DFT results

## ordered Cd0.5Zn0.5Te (P-4m2)
PET-MAD-S 1.6+D3(BJ) (machine-learned potential) results
min. optical phonon freq. at Γ (imag. as negative): 47.08 1/cm

## CoMn (Pm-3m)
MACE-MPA-0 (machine-learned potential) results
longitudinal sound velocity v_l (polycrystalline): 6.342 km s⁻¹
polycrystalline transverse sound velocity: 3.640 km s⁻¹
Debye temperature derived from elastic moduli: 527.5 K

## HfZr3S8 (P-4m2)
PBE results
remark: doubtful: it includes the strain energy of another functional's geometry
formation energy per atom: -1.34 eV atom⁻¹

## Ni2PdPt (R3m)
r2SCAN results
near-Fermi-level density of states (DOS, window half-width ≈ 0.2 eV): 0.902 states/eV per atom
avg. Fermi velocity v_F: 3.840 10⁵ m/s
spin polarization ratio near the Fermi energy: -57.52 %
maximum site-projected spin moment: 0.915 Bohr magnetons

## Al2PAs (R3m), on the lattice of Ga2PAs
GFN1-xTB (tight binding) results
min. optical phonon freq. at Γ (imag. as negative): 76.49 1/cm

## InGaScAlO6 (Cm), +3% uniaxial strain along [010]
PET-OMat-S (machine-learned potential) results
cell volume per atom: 11.9 Å3/atom

## L12 Ag3Au (Pm-3m)
PET-OMAD-S (machine-learned potential) results
min. optical phonon freq. at Γ (imag. as negative): 104.0 1/cm

## CNTaW (R3m), under uniaxial strain of -3% in the [0001] direction
PBEsol results
near-Fermi-level density of states (DOS, window half-width ≈ 0.2 eV): 0.343 states/eV per atom
avg. Fermi velocity v_F: 6.372 10⁵ m/s
elastic strain energy: 10.02 meV/atom
applied uniaxial stress (σ > 0 for tension): -9.938 GPa

## silver
MACE-MPA-0 (machine-learned potential) results
polycrystalline shear modulus in the Voigt-Reuss-Hill approximation: 26.23 GPa
Hill-averaged Young's modulus: 71.15 GPa
second-order elastic constant C11: 100.4 GPa
second-order elastic constant C12: 73.51 GPa
second-order elastic constant C44: 40.99 GPa
Poisson's ratio (Voigt–Reuss–Hill average): 0.356
experiment: shear modulus = 30.3 GPa (fcc), Young's modulus = 76 GPa (fcc, 293 K), C11 = 120 GPa (fcc, single crystal, 298 K), C12 = 93.4 GPa (fcc, 298 K), C44 = 46 GPa (single crystal, 300 K), Poisson's ratio = 0.37 (fcc, 298 K)

## Cd3S4Se2Zn3 (P3m1)
Stillinger-Weber (force field) results
second-order elastic constant C44: 33.78 GPa

## EuPZn (P63/mmc)
PBE+U results
maximum site-projected spin moment: 6.740 Bohr magnetons

## PbTi2SnO6 (P4/mmm), at 3 GPa
PBEsol results
volumetric strain: -1.488 %

## AlAs6Ga3In2 (P3m1), (0001) biaxial strain, ε = +0.5%
PBEsol results
lattice strain perpendicular to the (0001) planes: -0.262 %

## ordered In0.2Ga0.8As (R3m), under uniaxial strain of -1.6% in the [1-100] direction
PBE results
cell volume per atom: 24.7 Å3/atom

## Sc2Se2Te, free-standing 2D crystal, biaxially strained in plane by +3.6%
r2SCAN results
min. optical phonon freq. at Γ (imag. as negative): 55.77 1/cm

## ordered Si0.5Ge0.5 (P-6m2)
HSE06@PBE results
computed band gap: 0.62 eV
experiment: Si0.5Ge0.5 (alloy, amorphous): optical gap = 1.45 eV (film, hydrogenated a-Si,Ge:H, about 50 at.% Ge, glow discharge, Tauc plot)